Simulation summary

AlWNbC (#164), neutral point defect Al_C (next to 6 W), 32-atom simulation cell, with respect to the elemental phases | PET-OMat-S (machine-learned potential) | formation energy 4.59 eV
Mo6NbTi (#123), neutral point defect Mo_Nb, 32-atom simulation cell, with respect to the elemental phases | HSE06 (remark: doubtful: it includes the strain energy of another functional's geometry) | formation energy 0.08 eV
IrWNb6 (#38), neutral point defect H_i, 32-atom simulation cell, with respect to the elemental phases | N12 (remark: doubtful: it includes the strain energy of another functional's geometry) | formation energy -0.12 eV
HfZrVS6 (R3), neutral V vacancy, 36-atom cell, from the pure elements | rVV10 | formation energy 4.75 eV
Ag2HgSiSe2Te2 (C2), neutral Cu interstitial, 32-atom cell, from the pure elements | r2SCAN (remark: doubtful) | formation energy 1.06 eV
Ga3PtRu2 (#123), neutral point defect V_Ga (next to 6 Ga, 4 Pt and 4 Ru), 24-atom simulation cell, with respect to the elemental phases | r2SCAN | formation energy 2.20 eV
Ag3Pt2La (#191), neutral point defect V_La, 36-atom simulation cell, with respect to the elemental phases | r2SCAN | formation energy 4.97 eV
Pd7Mn (#225), neutral point defect V_Pd (next to 12 Pd), in the palladium-rich limit, using a cell of 32 atoms | PBEsol (remark: not the ground state) | formation energy 1.69 eV
AlGa5P2Sb4 (#1), neutral point defect V_Ga (site 2 of 3), 24-atom simulation cell, with respect to the elemental phases | r2SCAN | formation energy 2.87 eV
AlGaZr6 (#187), neutral point defect V_Zr (site 1 of 2), 24-atom simulation cell, with respect to the elemental phases | rev-vdW-DF2 (remark: doubtful: it includes the strain energy of another functional's geometry) | formation energy 1.88 eV
SnGeTe3 (#162), neutral point defect Sn_Ge, 30-atom simulation cell, with respect to the elemental phases | r2SCAN+rVV10 | formation energy 0.00 eV
WSSe (#51), neutral point defect V_Se, 24-atom simulation cell, with respect to the elemental phases | r2SCAN+D3(BJ) | formation energy 3.26 eV
TiCrCo2 (P4/mmm), neutral Cr vacancy, 32-atom cell, from the pure elements | PBEsol | formation energy 1.91 eV
TiIr2In (I4/mmm), neutral N interstitial, 32-atom cell, from the pure elements | HSE06 (remark: doubtful: it includes the strain energy of another functional's geometry) | formation energy 2.02 eV
Ni2PtMn (#123), neutral point defect O_i, 32-atom simulation cell, with respect to the elemental phases | PBEsol | formation energy -0.65 eV
AlSi2O6 (#21), neutral point defect H_i, 36-atom simulation cell, with respect to the elemental phases | PET-OMat-S (machine-learned potential) | formation energy -1.43 eV
AlPdPt (#62), neutral point defect V_Al, 24-atom simulation cell, with respect to the elemental phases | SCAN (remark: doubtful: it includes the strain energy of another functional's geometry) | formation energy 3.67 eV
Pd2PtSc (#123), neutral point defect V_Pt, 32-atom simulation cell, with respect to the elemental phases | r2SCAN | formation energy 2.20 eV
RhIr6Mo (#187), neutral point defect Rh_Ir (site 1 of 2), 24-atom simulation cell, with respect to the elemental phases | PBEsol | formation energy -0.04 eV
Co6Ni3Cu (Amm2), neutral Co vacancy (next to 7 Co, 1 Cu and 4 Ni), 30-atom cell, from the pure elements | BEEF-vdW (remark: doubtful: it includes the strain energy of another functional's geometry) | formation energy 1.42 eV
W2CrTeO12 (P1), neutral O vacancy (site 10 of 12), 32-atom cell, from the pure elements | r2SCAN | formation energy 2.00 eV
TiIrAl5 (P4/mmm), neutral Al vacancy (12-fold site), 28-atom cell, from the pure elements | BLYP (remark: doubtful: it includes the strain energy of another functional's geometry) | formation energy 0.96 eV
Sn3Co2La9 (#164), neutral point defect V_La (14-fold site), 28-atom simulation cell, with respect to the elemental phases | SevenNet-0 (machine-learned potential) | formation energy 1.48 eV
Co6MoTi (#25), neutral point defect V_Co (site 3 of 4), 32-atom simulation cell, with respect to the elemental phases | PBEsol | formation energy 1.94 eV